Calculations on a neutral aluminum-on-iridium antisite defect in LaIr<sub>2</sub>Al<sub>3</sub> (Cmcm, orthorhombic) (supercell size: 24 atoms) with DFT-PBEsol yield a density of states within about 0.4 eV of the Fermi level of 0.462 states/eV per atom.

With hybrid DFT (HSE06), we obtain for W substituting for Sc in Sc2IrCu (Fm-3m) (1 in 16) a density of states within about 0.4 eV of the Fermi level of 0.492 states/eV per atom.